DFT (PBEsol) run on GaAlNP [Cm] finished: formation energy = -0.56 eV/atom
AM05 run on wurtzite BeO [P63mc] finished: calculated smallest direct gap = 7.510 eV; vs experimental value: band gap 10.59 eV (wurtzite)
HSE06+D3(BJ) run on B2AlAsSb2 [P3m1], (11-20) surface, 3.8 Å film finished: calculated band gap = 1.81 eV
PET-OMAD-S (machine-learned potential) run on Ag₅Mg₃ [C222] finished: formation energy = -0.19 eV/atom